{"formula": "As2PPd6", "sg": "I4/mmm", "xc": "r2SCAN", "net magnetization [μB/atom]": 0.0}
{"formula": "CsCl-type InRh", "xc": "r2SCAN", "net magnetization [μB/atom]": 0.0}
{"formula": "S3Y2", "sg": "R-3c", "xc": "r2SCAN+rVV10", "net magnetization [μB/atom]": 0.0}
{"formula": "BaGeLiPt", "sg": "P2_1/m", "xc": "PBE", "net magnetization [μB/atom]": 0.0}
{"formula": "Al4Th", "sg": "Imma", "xc": "r2SCAN", "net magnetization [μB/atom]": 0.0}
{"formula": "TbMgNi4", "sg": "F-43m", "xc": "r2SCAN", "remark": "4f moments left out", "net magnetization [μB/atom]": 0.1}
{"formula": "Ga5Pt3Si", "sg": "P3m1", "xc": "r2SCAN", "net magnetization [μB/atom]": 0.0}
{"formula": "Al6Tb2Th", "sg": "P-3m1", "xc": "r2SCAN", "remark": "4f moments left out", "net magnetization [μB/atom]": 0.0}
{"formula": "Ba2Zn(BO3)2", "sg": "R-3m", "xc": "r2SCAN", "net magnetization [μB/atom]": 0.0}
{"formula": "LaN2Sr2", "sg": "R-3m", "xc": "r2SCAN+rVV10", "net magnetization [μB/atom]": 0.0}
{"formula": "ThUTe2", "sg": "P4/mmm", "xc": "r2SCAN", "net magnetization [μB/atom]": 0.0}
{"formula": "F7HfLu", "sg": "P2_1", "xc": "r2SCAN", "net magnetization [μB/atom]": 0.0}